Computed values

| Crystal | Symmetry | Functional | Result |
|---|---|---|---|
| K₃YV₂O₈ | #164 | r2SCAN | NN V–O separation 1.64 Å; NN Y–O separation 2.24 Å; NN K–O separation 2.55 Å |
| TiNiAs | #62 | r2SCAN | NN Ni–As separation 2.33 Å; NN Ti–As separation 2.61 Å |
| Nb₃S₄ | #176 | r2SCAN | NN Nb–S separation 2.46 Å |
| ZnSnP₂ | #115 | r2SCAN | NN Zn–P separation 2.38 Å; NN Sn–P separation 2.52 Å |
| Sr3SnSe4 | Pmm2 | r2SCAN+rVV10 | NN Sn–Se separation 2.86 Å; NN Sr–Se separation 3.08 Å |
| Cr(SO₄)F | #15 | r2SCAN+U | NN S–O separation 1.47 Å; NN Cr–F separation 1.92 Å |
| Sr2FeNbO6 | P21/c | r2SCAN+U | NN Nb–O separation 1.98 Å; NN Fe–O separation 2.02 Å; NN Sr–O separation 2.56 Å |
| K₂Zn₃O₄ | #15 | r2SCAN | NN Zn–O separation 1.93 Å; NN K–O separation 2.68 Å |